DFT results

We ran r2SCAN on MnPtGa (space group P-62m) and found that its interband ε<sub>2</sub> at 3 eV is 13 and its interband ε<sub>2</sub> at 5 eV is 9.0.
We ran r2SCAN on MoFe<sub>2</sub>Ni (space group P4/mmm) and found that its interband ε<sub>2</sub> at 0.5 eV is 40, its interband ε<sub>2</sub> at 0.75 eV is 36, its interband ε<sub>2</sub> at 1 eV is 47, its interband ε<sub>2</sub> at 1.25 eV is 46, its interband ε<sub>2</sub> at 1.5 eV is 46 and its interband ε<sub>2</sub> at 2 eV is 45.
We ran r2SCAN on La<sub>3</sub>IrGa<sub>3</sub>Ge<sub>2</sub> (space group P-62m) and found that its interband ε<sub>2</sub> at 0.5 eV is 6.9, its interband ε<sub>2</sub> at 0.75 eV is 13, its interband ε<sub>2</sub> at 1 eV is 16, its interband ε<sub>2</sub> at 1.25 eV is 25, its interband ε<sub>2</sub> at 1.5 eV is 27 and its interband ε<sub>2</sub> at 2 eV is 23.
We ran r2SCAN on NbNi<sub>4</sub>Al<sub>5</sub> (space group P4/mmm) and found that its interband ε<sub>2</sub> at 3 eV is 12 and its interband ε<sub>2</sub> at 5 eV is 9.8.